hexagonal Co₃RuLa₂ in P6₃/mmc, No. 194; HSE06 hybrid DFT; average DOS within approximately ±0.4 eV of the Fermi level: 0.598 states/eV per atom
Fr2MgF4 in I4/mmm, (100) surface, 4.2 Å film; r2SCAN meta-GGA; surface formation energy: 0.32 J/m^2
orthorhombic Si₄C₃Ge in Pmm2, No. 25, N incorporated on the C sublattice (NC) (site 2 of 2), substitution level 1/12; DFT-LDA; average DOS within approximately ±0.4 eV of the Fermi level: 0.093 states/eV per atom
monoclinic Pt₄BaAs₆ in C2/c, No. 15, Si incorporated on the As sublattice (SiAs) (site 1 of 3), with 4.17% silicon; rev-vdW-DF2; calculated highest occupied to lowest unoccupied eigenvalue gap: 0.000 eV
tetragonal AlAg₆Mg in P4/mmm, No. 123, neutral antisite Ag on the Al sublattice (AgAl), 32-atom supercell, referenced to the pure elements; r2SCAN meta-GGA; defect formation enthalpy ΔHf: 0.15 eV
cubic nickel germanate (Ni₂GeO₄) in Fd3̄m, No. 227, Cu incorporated on the Ge sublattice (CuGe), substitution level 1/8; r2SCAN meta-GGA (remark: doubtful); ΔE_sub: 4.21 eV
tetragonal ZnPtRhTi in I4̄m2, No. 119, Mn incorporated on the Rh sublattice (MnRh), with 20% manganese; vdW-DF2; average DOS within approximately ±0.4 eV of the Fermi level: 0.497 states/eV per atom; spin polarization around the Fermi energy: -16.27 %; net μ_spin per cell: 2.041 Bohr magnetons; largest atomic spin magnetic moment: 2.412 Bohr magnetons
La3Y2ScTe6 in P-1, I substituting for Te (next to 3 La, 1 Sc and 2 Y), 1 in 18; GGA-PBEsol; ΔE_sub: 0.89 eV
monoclinic Co₂Ir in C2/m, No. 12, (001) surface plane, film thickness 11.6 Å; r2SCAN meta-GGA (remark: doubtful: it includes the strain energy of another functional's geometry); surface formation energy: 2.34 J/m^2
monoclinic InNaK₂Br₄ in P2/m, No. 10, neutral K vacancy (VK) (site 2 of 2), 32-atom supercell, referenced to the pure elements; SevenNet-l3i5 (machine-learned potential); defect formation enthalpy ΔHf: 2.28 eV
hexagonal Ga₃ZnSc₃Ge₂ in P6̄2m, No. 189; GGA-PBEsol; average DOS within approximately ±0.2 eV of the Fermi level: 0.461 states/eV per atom; isotropic shear modulus μ (Hill approximation): 45.82 GPa; isotropic Young's modulus in the Voigt–Reuss–Hill (VRH) scheme: 117.8 GPa; elastic modulus C11: 149.1 GPa; elastic modulus C12: 69.10 GPa; elastic modulus C13: 57.07 GPa
Mg2Pd2In3 in C2/m; SevenNet-l3i5 (machine-learned potential); cell volume per atom: 20.8 Å3/atom
tetragonal Sr₄Ba₅ in I4/mmm, No. 139, neutral Ba vacancy (VBa) (next to 8 Ba), barium-rich, 27 atoms/cell; r2SCAN+SOC (remark: doubtful: it includes the strain energy of another functional's geometry); defect formation enthalpy ΔHf: 1.05 eV
monoclinic CuPd₃Mg₄ in C2/m, No. 12; SG4; average DOS within approximately ±0.4 eV of the Fermi level: 0.368 states/eV per atom
orthorhombic NiIr₂W₃ in Amm2, No. 38; HSE06 hybrid DFT; average DOS within approximately ±0.4 eV of the Fermi level: 0.557 states/eV per atom
In3Ga4As2Sb5 in P1; HSE06 hybrid DFT; calculated max. energy gap near EF: 0.238 eV; calculated highest occupied to lowest unoccupied eigenvalue gap: 0.238 eV